Task: estimate the r2SCAN+D3(BJ)-ATM result for a neutral Th vacancy in ThO2 [Pnma] (24-atom cell).
Answer: net spin moment of the cell 4 μB and largest spin moment on one atom 0.868 μB

Q: What does GGA-PBEsol give for a neutral Zn vacancy (site 1 of 6) in S1 Se1 Zn2 [P3m1] (36 atoms per supercell) (remark: doubtful)?
A: The net spin moment of the cell is 0.319 μB and the largest spin moment on one atom is 0.038 μB.

Task: estimate the GGA-PBEsol result for a neutral In vacancy (site 2 of 2) in In2GaAlO6 [R3] (40-atom cell).
Answer: net spin moment of the cell 3 μB and largest spin moment on one atom 0.265 μB

Task: estimate the GGA-PBE result for substitutional As on the C site (site 3 of 10) in C2 Si1 Ti1 [Cm] (1 out of 20).
Answer: net spin moment of the cell 0.916 μB and largest spin moment on one atom 0.094 μB